DFT results

Crystal & System & Method & Remark & Result \\
\hline
CHOH(a) → CH(a) + OH(a), HfN(100), Hf/N termination & - & r²SCAN+rVV10//rev-vdW-DF2 & not checked against measurements & reaction energy E$_{rxn}$, non-interacting separate adsorbates -1.74 eV \\
α-cristobalite SiO$_2$(101) with a single-silanol surface concentration of 4.9 × 10¹⁴ cm⁻² & reaction Zn-O-H* + InMe3 → Zn-O-InMe2* + CH4 (next cycle's ligand exchange; following O-H* + ZnMe2 → O-ZnMe* + CH4 and then O-ZnMe* + H2O → O-Zn(OH)* + CH4; the grafted Zn is bonded to one O and one OH of the surface), lateral cell size 1.63 nm² & HSE06-D3(BJ)//r²SCAN+rVV10 & not checked against measurements; other bonds change too & reaction energy from separated reactants to separated products -1.59 eV; pre-desorption reaction energy E$_{rxn}$ (vs. separated reactants) -1.71 eV; gaseous product desorption energy 0.12 eV \\
dissociation of adsorbed N$_2$H$_4$ into NH$_2$NH* and H* on Rh(211) bearing 1.7 hexafluoroacetylacetonate per nm² & 1.78 nm² cell, hfac: hexafluoroacetylacetonate & optB88-vdW//rev-vdW-DF2 & not checked against measurements; the layer rearranges into a higher form than its reference, and a lower one may exist; the layer has a lower arrangement that the search missed; the search may have missed a lower arrangement of the layer & reaction energy E$_{rxn}$, non-interacting separate adsorbates 0.21 eV \\
the reaction CH3OH* → CH3O* + H* on Ru(10-15) precovered with 2.2 tmm per nm² & 1.35 nm² cell, tmm: trimethylenemethane & r²SCAN+rVV10//rev-vdW-DF2 & not checked against measurements; the layer rearranges into a lower form than its reference; the layer has a lower arrangement that the search missed; the search may have missed a lower arrangement of the layer & reaction energy E$_{rxn}$, non-interacting separate adsorbates -0.98 eV \\